Simulation summary

| crystal | space group | case | method | result | experiment |
|---|---|---|---|---|---|
| BeZn2Se2Te | P3m1 | under biaxial strain of +1.5% in the (10-10) plane | DD-r2SCANH | computed energy gap 1.71 eV | - |
| C16H22Br6F2P2Sn | P-1 | - | DD-PBE0 | computed energy gap 3.73 eV | - |
| Sc5PdZn4 | P4/mmm | - | HISS | computed energy gap 0.00 eV | - |
| NiAs-type NbS | P63/mmc | ε_[11-20] = -1.5%, uniaxial | DFT (r2SCAN) | DOS within ~0.2 eV of E_F 0.654 states/eV per atom; ⟨v_F⟩ 5.373 10⁵ m/s; elastic strain energy 1.733 meV atom⁻¹; uniaxial stress σ (positive in tension) -2.437 GPa | - |
| NbMoCo | Cm | - | hybrid DFT (HSE06) | DOS within ~0.4 eV of E_F 0.622 states/eV per atom | - |
| CsAlAsH | P3m1 | under biaxial strain of +2.4% in the (0001) plane | PET-OMat-S+D3(BJ) (machine-learned potential) | elastic strain energy 6.669 meV atom⁻¹; ⟨σ_∥⟩ (tension positive) 1.768 GPa | - |
| Sr2FeCuO4 | C2/m | under 4.5 GPa pressure | hybrid DFT (HSE06) | computed energy gap 2.40 eV | - |
| NpCo2Si2 | I4/mmm | - | DFT (PBEsol) | crystal density 9.773 g cm⁻³; mean nearest-neighbor separation 2.387 Å; cell length a 3.777 Å; lattice parameter c 9.792 Å; average Co-site bond length (4 nearest neighbors) 2.248 Å | a = 3.877, c = 9.732 Å (ThCr2Si2 type) |